non-crystalline InGaZnO₄ formed by cooling at 3 kelvin per picosecond, O atom (bonded to 2 In and 1 Ga; 3.36 Å from the defect) (the higher in coupling of 2 such) at interstitial H (charge +1; as a hydroxyl; nearest metals Zn at 2.4 Å, Zn at 2.4 Å, In at 2.5 Å, Ga at 2.6 Å and Ga at 2.9 Å) / r2SCAN meta-GGA (remark: such values missed their lab check; a learned potential made the glass; includes a lasting rearrangement of the glass) / quadrupole coupling C_Q of ¹⁷O: 4.66 MHz / field-gradient asymmetry η: 0.15